First-principles data

Compound	Space group	Functional	Result
CuNi$_{2}$O$_{4}$	Fd$\bar{3}$m	r²SCAN+U	average Cu Bader charge 1.22 e; average Ni Bader charge 1.43 e; average O Bader charge -1.02 e
NaInI4	P21/c	r²SCAN+rVV10	average Na Bader charge 0.86 e; average In Bader charge 1.15 e; average I Bader charge -0.50 e
half-Heusler BiNiY	F$\bar{4}$3m	r2SCAN	average Y Bader charge 1.61 e; average Ni Bader charge -0.82 e; average Bi Bader charge -0.80 e
AlNi$_{4}$Y	F$\bar{4}$3m	r2SCAN	average Y Bader charge 1.56 e; average Ni Bader charge -0.59 e; average Al Bader charge 0.82 e
Au$_{4}$Pd$_{4}$Zn	I4/mmm	r2SCAN	average Pd Bader charge -0.01 e; average Au Bader charge -0.17 e; average Zn Bader charge 0.71 e
Ca$_{3}$CrN$_{4}$	Pnma	r2SCAN	average Ca Bader charge 1.48 e; average Cr Bader charge 1.72 e; average N Bader charge -1.54 e
ScZrFeSi2	C2/m	r2SCAN	average Sc Bader charge 1.50 e; average Zr Bader charge 1.46 e; average Fe Bader charge -0.52 e; average Si Bader charge -1.22 e
AuCa$_{3}$Sr	P2$_{1}$/m	r2SCAN	average Sr Bader charge 0.95 e; average Ca Bader charge 0.70 e; average Au Bader charge -3.06 e
CaO$_{2}$Zn	P3$_{1}$21	r2SCAN	average Ca Bader charge 1.57 e; average Zn Bader charge 1.21 e; average O Bader charge -1.39 e
CuYZr$_{2}$	Immm	r2SCAN	average Y Bader charge 1.39 e; average Zr Bader charge 0.09 e; average Cu Bader charge -1.58 e
Ag3CuS2	R-3m	r²SCAN+rVV10	average Ag Bader charge 0.33 e; average Cu Bader charge 0.40 e; average S Bader charge -0.70 e
Ac$_{2}$S$_{6}$Tl$_{3}$Y	C2/m	r²SCAN+rVV10	average Tl Bader charge 0.59 e; average Y Bader charge 2.03 e; average Ac Bader charge 2.06 e; average S Bader charge -1.32 e
Pd3PtAg2	P21/m	r2SCAN	average Pd Bader charge -0.03 e; average Pt Bader charge -0.26 e; average Ag Bader charge 0.18 e
Ho2Cu(SO4)2(TeO3)2	P-1	r²SCAN+U	average Ho Bader charge 2.32 e; average Cu Bader charge 1.27 e; average Te Bader charge 2.43 e; average S Bader charge 4.09 e; average O Bader charge -1.35 e
C$_{16}$H$_{16}$ClNO$_{3}$	P2$_{1}$	r²SCAN+rVV10	average C Bader charge 0.25 e; average H Bader charge 0.06 e; average O Bader charge -1.16 e; average N Bader charge -1.30 e; average Cl Bader charge -0.27 e
MnPd4Au4	I4/mmm	r2SCAN	average Mn Bader charge 1.05 e; average Pd Bader charge -0.09 e; average Au Bader charge -0.18 e
CuPd$_{3}$Zr$_{8}$	P4/mmm	r2SCAN	average Pd Bader charge -1.53 e; average Cu Bader charge -1.22 e
Sc8P3S4	C2/m	r2SCAN	average Sc Bader charge 1.54 e; average P Bader charge -1.97 e; average S Bader charge -1.60 e
Cr$_{5}$P$_{3}$U	P2$_{1}$/m	r2SCAN	average U Bader charge 1.45 e; average Cr Bader charge 0.65 e; average P Bader charge -1.56 e
Au$_{6}$Pd$_{5}$Rh	Immm	r2SCAN	average Rh Bader charge 0.22 e; average Pd Bader charge 0.06 e; average Au Bader charge -0.09 e
Ga$_{5}$InZn	P4/mmm	r2SCAN	average Zn Bader charge 0.09 e; average In Bader charge 0.25 e; average Ga Bader charge -0.07 e
Mn3P4	C2/m	r2SCAN	average Mn Bader charge 0.76 e; average P Bader charge -0.57 e
Y4GaPS2	P2/m	r2SCAN	average Y Bader charge 1.76 e; average Ga Bader charge -1.92 e; average P Bader charge -1.98 e; average S Bader charge -1.56 e
Ge$_{2}$NiY	Immm	r2SCAN	average Y Bader charge 1.68 e; average Ni Bader charge -0.57 e; average Ge Bader charge -0.56 e
PdSn$_{2}$Yb	Cmcm	r2SCAN	average Yb Bader charge 1.37 e; average Pd Bader charge -0.98 e; average Sn Bader charge -0.19 e
B$_{24}$LaY$_{3}$	P4/mmm	r2SCAN	average La Bader charge 1.74 e; average Y Bader charge 1.94 e; average B Bader charge -0.31 e
BiSbSc$_{2}$Y$_{2}$	I4mm	r²SCAN+rVV10	average Y Bader charge 1.45 e; average Sc Bader charge 0.79 e; average Bi Bader charge -2.18 e; average Sb Bader charge -2.30 e
Br$_{12}$GePu$_{7}$	R$\bar{3}$	r²SCAN+U	average Pu Bader charge 1.54 e; average Ge Bader charge -1.92 e; average Br Bader charge -0.74 e
Ca2La2Pt3	R-3m	r2SCAN	average Ca Bader charge 1.34 e; average La Bader charge 1.40 e; average Pt Bader charge -1.83 e
ordered CuIn$_{0.5}$Al$_{0.5}$Te$_{2}$	I$\bar{4}$2m	r²SCAN+rVV10	average Cu Bader charge 0.21 e; average In Bader charge 0.81 e; average Al Bader charge 1.96 e; average Te Bader charge -0.80 e
LaYAg2Sb4	P4mm	r²SCAN+rVV10	average La Bader charge 1.49 e; average Y Bader charge 1.70 e; average Ag Bader charge -0.16 e; average Sb Bader charge -0.71 e
Ce2NiGa12	P4/nbm	r2SCAN	average Ce Bader charge 1.38 e; average Ni Bader charge -0.58 e; average Ga Bader charge -0.18 e